Computed values

We ran r²SCAN on Ag3 As2 Mn3 Sb1 in P-62m and found that its density ρ is 7.42 g/cm3, its atomization energy per atom is 3.02 eV/atom and its density of states at the Fermi level is 0.208 per eV per atom.
We ran r²SCAN on Cu3Mo2O8(OH)2 in P-1 and found that its max. atomic moment is 0.70 μB, its magnetization is 0.06 T and its energy advantage of parallel spin alignment over the best alternative arrangement is -2 meV per magnetic atom.
When H1 Li1 Rh1 in P4/mmm is calculated with r²SCAN, the total magnetic moment per atom is 0.00 μ_B/atom.
We ran GGA-PBE on Zr5Pb3C in P63/mcm and found that its total magnetic moment per atom is 0.00 μ_B/atom.
When SrGaPbH in P3m1 is calculated with r²SCAN, the density ρ is 6.61 g/cm3, the E_compound − E_competing phases is 41 meV/atom, the atomization energy per atom is 2.93 eV/atom and the density of states at the Fermi level is 0.002 per eV per atom.
We ran HSE on C4H2S4 in P1 and found that its computed Eg is 0.90 eV.
We ran r²SCAN+U on Ba3CoO4 in C2/c and found that its ΔHf is -2.47 eV/atom.
We ran GGA-PBE on Al1 B1 Nb1 in Cmcm and found that its V/N is 12.8 Å3/atom.
We ran GGA-PBE on B1 Ir1 La1 in P213 and found that its V/N is 18.1 Å3/atom.
When PbPd2O4 in I41/a is calculated with GGA-PBE, the shear modulus G is 46 GPa and the Young's modulus is 120 GPa.
When Cr3 O8 W1 in P2 is calculated with r²SCAN+U, the energy advantage of parallel spin alignment over the best alternative arrangement is 6 meV per magnetic atom.
When BaMn2ThO6 in P4/mmm is calculated with r²SCAN, the V/N is 12.2 Å3/atom.